Calculations on Cu<sub>4</sub>NiBa (space group P-6m2, No. 187) with r2SCAN yield a modulus of rigidity of 33 GPa and a Young's modulus of 87 GPa.